Mn2NiO8, Ru substituting for Mn in a sheet, 1 in 6
functional: DFT (PBEsol)
total magnetic moment per cell: 5 Bohr magnetons
maximum atom-resolved spin moment: 1.117 Bohr magnetons

triclinic Sr<sub>2</sub>SbSnP (#2), cadmium replacing antimony, 1 out of 6
functional: r2SCAN+rVV10
total magnetic moment per cell: 1 Bohr magnetons

monoclinic K<sub>2</sub>NaGaI<sub>4</sub> (#10), selenium replacing iodine (next to 2 Ga, 3 K and 1 Na), with 25% selenium
functional: ωB97X
remark: doubtful
total magnetic moment per cell: 0.333 Bohr magnetons
maximum atom-resolved spin moment: 0.122 Bohr magnetons

beta-CuCNS (#186), hafnium replacing copper, 1 out of 8
functional: DFT (r2SCAN)
total magnetic moment per cell: 3 Bohr magnetons
maximum atom-resolved spin moment: 0.537 Bohr magnetons

Sb2CrS6 (P-1), P substituting for S (next to 1 Cr and 2 Sb), 1 in 24
functional: hybrid DFT (HSE06)
total magnetic moment per cell: 9.97 Bohr magnetons
maximum atom-resolved spin moment: 3.007 Bohr magnetons

CaIrO3-type MgSiO<sub>3</sub>, chromium replacing magnesium, 1 out of 12
functional: N12
total magnetic moment per cell: 4 Bohr magnetons
maximum atom-resolved spin moment: 3.576 Bohr magnetons

Sc3GaN4 (Pmmm), Si substituting for N (site 4 of 5), 12.5% Si
functional: DFT-LDA
remark: doubtful
total magnetic moment per cell: 0.000 Bohr magnetons
maximum atom-resolved spin moment: 0.000 Bohr magnetons

orthorhombic ZnGeN<sub>2</sub>, vanadium replacing germanium, 1 out of 8
functional: DFT (r2SCAN)
total magnetic moment per cell: 1 Bohr magnetons
maximum atom-resolved spin moment: 0.816 Bohr magnetons